Calculated properties

clean (100) surface of silicon with p(2×2) ordering of buckled dimers, surface Si atom (bonded to 3 Si, and to N of the adsorbate; 0.2 Å below the adsorbate-free surface's top heavy atom) beside reacted SiMe3(NHSiMe3) (split into C3H9Si (on Si) and C3H10NSi (on Si)), surface coverage 0.85 nm⁻² | PBEsol ΔSCF on r2SCAN+rVV10 geometries (remark: its lab check passed, but had no case like this; other products may be lower) | Si 2p3/2 binding energy (referenced to the vacuum level of the adsorbate-free surface, calibrated to one measured line) 104.77 eV | E<sub>B</sub>(Si 2p3/2) − E<sub>B</sub>(substrate Si 2p3/2) 0.43 eV